First-principles data

* monoclinic BeSb2 (space group C2/c, monoclinic): r2SCAN+rVV10 volume 25.9 Å³/atom
* tetragonal MgCrPt4 (space group P4/mmm, tetragonal): r2SCAN volume 15.1 Å³/atom
* rhombohedral Sc3TiC2 (space group R-3m, rhombohedral), dilute solid solution of oxygen: r2SCAN heat of solution of O on C's site -7.03 eV, heat of solution of O on C's site at saturation -0.19 eV, change of volume by one atom of O on C's site -6.5 Å³
* LiZnAlS3 (space group P21): HSE06 calculated least direct gap 4.44 eV